DFT results

Calculations on the Sn_{Ga} defect in ordered CaIn0.5Ga0.5N (space group P4mm) (substitution level 1/4) with HSE12s (remark: doubtful) yield an average DOS within approximately ±0.4 eV of the Fermi level of 0.081 states/eV per atom.
With DFT-r2SCAN, we obtain for the Ge_{Sb} defect (site 2 of 4) in ordered In0.6Ga0.4P0.2Sb0.8 (space group R3m) (substitution level 1/16) an average DOS within approximately ±0.4 eV of the Fermi level of 0.132 states/eV per atom.
With DFT-PBEsol, we obtain for the (110) surface of TaPt (space group P4/nmm) (7.1 Å film) a work function φ of 4.76 eV.
Calculations on the Cu_{Zn} defect (site 1 of 2) in ordered Cd0.4Zn0.6Se (space group Cm) (substitution level 1/9) with DFT-PBEsol yield a computed width of the largest electronic gap close to EF of 0.667 eV and a computed gap between the highest occupied and lowest unoccupied levels of 0.000 eV.
Calculations on Ba2SnPbOs2O12 (space group C2) with DFT-PBEsol yield an average DOS within approximately ±0.4 eV of the Fermi level of 0.483 states/eV per atom and a mixing energy relative to BaPbOsO6 and BaSnOsO6 in the P312 structure of 0.556 meV atom⁻¹.
Calculations on SrCsBr3(11-20) surface (space group R3c) (film 16.7 angstroms in thickness) with DFT-PBEsol yield a mean NN distance of 3.064 Å, a vertical distance between the film's topmost and bottommost nuclei of 15.11 Å and a minimum nearest-neighbour distance of 2.882 Å.
With HSEsol, we obtain for a (101) thin film of Al5Ni2PtCo2 (~8 Å thick, indexed on the ordered crystal's axes, outermost Al replaced by Si) (remark: doubtful) a work function φ of 4.49 eV.
Calculations on the Pd_{Cu} defect in GaCuAuSc (space group F-43m) (substitution level 1/8) with r²SCAN+SOC yield a ΔE_sub of -0.88 eV.
Calculations on Mg3SeS2 (space group Pm) with AM05 yield a hole conductivity effective mass (directional harmonic mean) of 0.752 m0.
Calculations on a (110) thin film of RuV (~13 Å thick) with DFT-HSE06 yield a work function φ of 4.64 eV.
With DFT-PBEsol, we obtain for CuYOSe(100) surface (space group P4/nmm) (film 7.7 angstroms in thickness) an electron affinity of 2.56 eV.
With DFT-HSE06, we obtain for the (10-11) surface of Ta12Cr (space group R-3m) (4.6 Å film) an average DOS within approximately ±0.2 eV of the Fermi level of 0.847 states/eV per atom.
Calculations on the Al_{Ga} defect (5-fold site) in Ga3ZnLa (space group I4mm) (substitution level 1/15) with r²SCAN+SOC yield an average DOS within approximately ±0.4 eV of the Fermi level of 0.248 states/eV per atom.
Calculations on the Cd_{Te}^0 defect (site 6 of 6) in ordered Cd0.5Hg0.5Te (space group P3m1) (36-site supercell) with DFT-r2SCAN yield a mean radial displacement of the defect's first coordination shell (positive outward) of 0.021 Å and a maximum atomic displacement in the host lattice of 0.386 Å.
Calculations on the Va_{Si}^0 defect in Co4Zr3Ge2Si2 (space group Immm) (33-atom supercell, elemental reference states) with optB88-vdW (remark: doubtful: it includes the strain energy of another functional's geometry) yield a defect formation enthalpy ΔHf of 3.33 eV.
With SevenNet-0 (machine-learned potential), we obtain for NiPt3W (space group C2/c) a G_Hill of 55.69 GPa, a Young's modulus E in the Hill approximation of 155.2 GPa, a Poisson's ratio νH in the Hill approximation of 0.393, a speed of sound (longitudinal, polycrystalline) of 4.113 km/s, a shear sound speed (polycrystalline) of 1.726 km/s and a Debye temperature ΘD from the average sound velocity of 237.2 K.
Calculations on Ni2CaO5(100) surface (space group Pmmn) (film 5.4 angstroms in thickness) with r²SCAN+rVV10 yield an electron affinity of 4.24 eV.
With DFT-r2SCAN, we obtain for a (100) thin film of PdMnYSi2 (ca. 8 Å thick, outermost manganese exchanged for iron) an average DOS within approximately ±0.2 eV of the Fermi level of 0.444 states/eV per atom, a spin polarisation in the vicinity of the Fermi level of 6.95 % and a highest spin magnetic moment among all atomic sites of 3.554 Bohr magnetons.
Calculations on a neutral Ba-on-Ca antisite in BaSr4Ca4 (space group I4/mmm) (27-atom cell) with DFT-PBEsol yield an average DOS within approximately ±0.4 eV of the Fermi level of 1.404 states/eV per atom.
With LAK, we obtain for the Re_{W} defect in WO3 (space group Pm-3m) (11.1% Re doping) (remark: doubtful) a net magnetic moment of the simulation cell (spin only) of 0.332 Bohr magnetons and a highest spin magnetic moment among all atomic sites of 0.102 Bohr magnetons.
With DFT-HSE06, we obtain for ordered MgS0.2Se0.8 (space group Immm) an atomic volume of 19.8 Å³ per atom.
With vdW-DF-C09, we obtain for Ni2Co3Rh(11-20) surface (space group P3m1) (film 3.8 angstroms in thickness) a work function φ of 4.29 eV.
With sX-LDA, we obtain for TlO4Br(001) surface (space group Pnma) (film 3.8 angstroms in thickness) an electron affinity of 3.54 eV.
With DFT-PBEsol, we obtain for Br substituting for Te in PdTeI (space group P42/mmc) (1 in 8) a ΔE_sub of 0.17 eV.